Simulation summary

When a neutral Ca vacancy (next to 16 Al) in Ca2CuAl7 (P4mm) (40-atom cell) is calculated with PBEsol, the mean outward shift of the defect site's first shell of neighbours is -0.032 Å and the largest shift of a host atom is 0.114 Å.
When a L21 LuCu2In(110) slab (4.6 Å film) is calculated with PBEsol, the density of states within about 0.2 eV of the Fermi level is 0.499 states/eV per atom.
When an ordered Ta0.5Nb0.5P(100) slab (#44) (8.3 Å film) is calculated with PBEsol, the work function is 4.5 eV.
We ran r2SCAN on La3VO6 (#189) and found that its volume is 20 Å³/atom.
When Co3Ni3Sb2 (P4mm) is calculated with PBEsol, the energy of formation is -0.1 eV/atom.
When GeBi2Te4 (#166) is calculated with r2SCAN+rVV10, the hole mass (harmonic mean over directions) is 0.155 m_e.
We ran PBEsol on a FeAs4(001) slab (#15) (14.8 Å film) (remark: doubtful) and found that its surface energy is 0.7 J/m2.
We ran LDA on a neutral missing sulfur atom (site 1 of 3) in ordered ZrS1.5Te0.5 (#156) (24-atom cell) and found that its density of states within about 0.4 eV of the Fermi level is 0.393 states/eV per atom.